DFT results

We ran r²SCAN on Ba10La2Cu3O6N6 (C2/m) and found that its D_calc is 6.03 g/cm³, its signed distance to the hull of all other phases (positive above) is 35 meV per atom, its cohesive energy is 4.80 eV per atom and its DOS(EF) is 0.25 per eV per atom.
When Ru₂AlGeSi (No. 123) is calculated with r²SCAN, the D_calc is 7.61 g/cm³, the signed distance to the hull of all other phases (positive above) is 58 meV per atom, the cohesive energy is 5.50 eV per atom and the DOS(EF) is 0.31 per eV per atom.
We ran r²SCAN on intermetallic Mg₅Pt₆Pb (No. 129) and found that its atomic volume is 17.1 Å³/atom.
We ran r²SCAN on intermetallic Mo₂Pt (No. 12) and found that its E_form is -0.14 eV per atom.
We ran r²SCAN on the yttrium iridium germanide Y₃Ir₂Ge₆ (No. 71) and found that its lowest optical phonon frequency ω_opt(Γ) is 19 1/cm and its highest Γ-point phonon frequency without LO–TO splitting is 277 1/cm.
When ordered InSb₀.₅P₀.₅ (No. 122) is calculated with HSE06+D3, the atomic volume is 28.7 Å³/atom.
When intermetallic Y₂Ru₂In (No. 127) is calculated with r²SCAN, the D_calc is 7.74 g/cm³, the signed distance to the hull of all other phases (positive above) is 58 meV per atom, the cohesive energy is 5.05 eV per atom and the DOS(EF) is 0.57 per eV per atom.
When the intermetallic PdSn₂ (100) surface (No. 225) is calculated with r²SCAN, the vacuum work function is 4.47 eV.